Simulation summary

When a CoMoTeO₆(001) slab (space group P2₁2₁2) (outermost layer 2 O, subsurface Mo) is calculated with r2SCAN+U+rVV10, the energy per unit area to cleave the crystal is 35.1 meV/Å^2 and the isotropic surface stress f (tensile positive) is 0.1 N/m.
When Ge on Zr's site next to N on O's site in monoclinic ZrO2 (space group P21/c) is calculated with DFT (r2SCAN), the energy of the lowest-lying structure found with net charge -1 and pair distance 4.63 Å, referenced to the closest pair is 0.30 eV and the energy of the lowest-lying structure found with net charge -1 and pair distance 4.94 Å, referenced to the closest pair is 0.37 eV.
We ran DFT (r2SCAN) on a Cu3Au-type Pt₃Sn(110) slab (outermost layer half a layer of Pt, subsurface PtSn) and found that its isotropic surface stress f (tensile positive) is 1.6 N/m.
When the O vacancy (VO) in Ba₅Si₈O₂₁ (space group C2/c) (site 8f at 0.2 0.39 0.65) is calculated with r2SCAN with HSE06 band edges (remark: further charges may be stable; The perfect crystal gains by a distortion that a defect or a carrier set off in another calculation, so it is probably unstable at 0 K, and these numbers are for the undistorted form), the trap level E_t − E_v (2+/0) is 1.89 eV and the trap depth E_c − E_t (2+/0) is 4.41 eV.